r2SCAN ΔSCF on r2SCAN+rVV10 geometries gives a surface Ru atom (bonded to 9 Ru, and to W of the adsorbate; 0.1 Å above the adsorbate-free surface's top heavy atom; one of 2 alike) beside the adsorbed product of the step WF4* → WF3* + F* (earlier: WF6 dissociates at its bond to F, then the fragment gives F to the face) on bare Ru(0001) (coverage 0.99 per nm²) (remark: its lab check passed, but had no case like this; the product may have lower forms) a Ru 3d5/2 BE (vs. EF, one-point calibration to experiment) of 279.71 eV, a ΔBE(Ru 3d5/2) vs. the substrate peak of -0.29 eV, a Ru 3d5/2 BE shift from the substrate line (initial-state part only) of -0.40 eV and a Ru 3d5/2 XPS shift due to final-state effects, measured from the substrate's own peak of 0.11 eV.